Calculated properties

clean ruthenium (0001) versus OH-terminated amorphous SiO2 (4.1 OH/nm²), initial uptake of tetrakis(dimethylamido)titanium after the inhibitor bis(dimethylamino)dimethylsilane (100 Pa; a full layer wherever it stays), P_prec = 10 Pa / transition-state theory on r2SCAN+rVV10 (no better than guessing on published processes) (remark: this method missed its lab check on sticking probabilities; first steps on ideal surfaces, not a film's selectivity; one patch of a glass that a learned potential made; the slab has a lower form; this approach missed its lab check on selectivity; uptake on Ru(0001) may be too high; uptake on SiO2 may be too high) / log10 uptake rate on Ru(0001) minus log10 uptake rate on SiO2 at 150 °C: -9.9 / log10 uptake rate on Ru(0001) minus log10 uptake rate on SiO2 at 250 °C: -8.6 / log10 uptake rate on Ru(0001) minus log10 uptake rate on SiO2 at 350 °C: -7.7